Computed values

formula, symmetry, system, functional, remark, result
orthorhombic Ni3Rh2AgGa4Bi, "Cmcm, #63", -, r2SCAN meta-GGA, -, volume per atom 14.6 Å³ per atom
monoclinic Ag2In8Sb4As3Te3, "C2, #5", -, r2SCAN meta-GGA, -, calculated density 5.68 g/cm^3; energy above the convex hull of competing phases 57 meV per atom; cohesive energy E_c 2.79 eV atom⁻¹; density of states at the Fermi level 0.18 per eV per atom
ZnMnTeO6, P312, -, r2SCAN meta-GGA, -, max. atomic moment 2.47 μB; net magnetization 0.00 T; magnetic energy difference ΔE = E_other − E_FM (lowest-energy other order) -6 meV per magnetic atom
monoclinic Cd31CmSbTe23S8, "Cm, #8", -, r2SCAN+rVV10, -, computed band gap 0.90 eV
trigonal Mo2SeS3, "P3m1, #156", Ta_Mo, a hydrogen-like model (on r2SCAN+rVV10's band mass), a hydrogen-like estimate, "deepest defect transition level, from the nearer of the VBM and CBM 0.09 eV; Ta acceptor binding energy measured from the VBM 0.09 eV"
triclinic Hf2Ta4Rh5Ir2Sb7(010), "P1, #1", -, r2SCAN meta-GGA, may be polar, surface energy γ 1.68 J/m²
trigonal SrAl2Ge2O8, "P-3, #147", -, HSE06 hybrid DFT, -, net spin moment 0.00 μ_B/atom
rhombohedral CaBi2S4, "R-3m, #166", Pb_Bi, "the study of a defect (r2SCAN+rVV10, against HSE06's band edges)", -, E_f(defect) at E_F = (E_V + E_C)/2 for the most favorable chemical potentials 0.12 eV